r2SCAN+D3(BJ) gives Ca6GaN5 in P63/mcm, #193 a hole effective mass (harmonic mean over directions) of 2.352 mₑ, a polycrystalline shear modulus in the Voigt-Reuss-Hill approximation of 35.96 GPa, a polycrystalline Young's modulus (Hill) of 94.05 GPa, a c11 of 159.7 GPa and a c12 of 58.25 GPa.
SCAN predicts that YInN2 in R-3m, #166 has a hole effective mass (harmonic mean over directions) of 0.630 mₑ.
DFT-PBEsol predicts that Zr3Si3N8 in Pm, #6 (remark: doubtful) has a hole effective mass (harmonic mean over directions) of 1.454 mₑ.
DFT-PBE predicts that Mg3SeTe2 in P-3m1, #164 has a hole effective mass (harmonic mean over directions) of 0.325 mₑ.
DFT-PBEsol gives Ga3AlIn2N6 in P31m, #157 (+3% [1-100] uniaxial strain) a hole effective mass (harmonic mean over directions) of 0.362 mₑ, a strain energy of 7.699 meV atom⁻¹ and an applied uniaxial stress (σ > 0 for tension) of 6.535 GPa.
DFT-PBEsol predicts that α-SnSe in Pnma (+1.2% biaxial strain in the (100) plane) has a hole effective mass (harmonic mean over directions) of 0.269 mₑ. Measurements on unstrained SnSe (orthorhombic, Pnma) find a hole mass of 0.15 m_e (density-of-states).
DFT-PBE gives CSi3O8 in C2/m, #12 a hole effective mass (harmonic mean over directions) of 1.579 mₑ.
WC gives GaNbC2 in P63mc, #186 (under biaxial strain of +1.5% in the (11-20) plane) (remark: doubtful: the gap is so narrow that the bands may be inverted) a hole effective mass (harmonic mean over directions) of 0.730 mₑ.
PW91 gives MgLa2TiO6 in P4/mmm, #123 a hole effective mass (harmonic mean over directions) of 0.949 mₑ.
r2SCAN+D3(BJ) gives GaAl2N3 in P3m1, #156 (under uniaxial strain of +3% in the [0001] direction, other dimensions fixed) (remark: doubtful) a hole effective mass (harmonic mean over directions) of 0.569 mₑ.
DFT-PBEsol gives AgAuO in Cmme, #67 (+0.8% [100] uniaxial strain) a hole effective mass (harmonic mean over directions) of 0.262 mₑ, a strain energy of 0.081 meV atom⁻¹ and an applied uniaxial stress (σ > 0 for tension) of 0.223 GPa.
rev-vdW-DF2 gives In2SeS in P-6m2, #187 a hole effective mass (harmonic mean over directions) of 0.140 mₑ.
DFT (LDA) gives Sn2Ge2SeTe3 in Pm (remark: doubtful: the gap is so narrow that the bands may be inverted) a hole effective mass (harmonic mean over directions) of 0.320 mₑ.
DFT-PBEsol predicts that CdZnW2O8 in P2, #3 (-3% biaxial strain parallel to (001), zero out-of-plane strain) (remark: doubtful) has a hole effective mass (harmonic mean over directions) of 1.005 mₑ.
DFT-r2SCAN gives InGaO3 in Cm, #8 (+2% [010] uniaxial strain) a hole effective mass (harmonic mean over directions) of 1.813 mₑ.
GFN1-xTB (tight binding) predicts that Ge3Si11 in Imm2, #44 (pressurized to 3 GPa) has a hole effective mass (harmonic mean over directions) of 0.276 mₑ.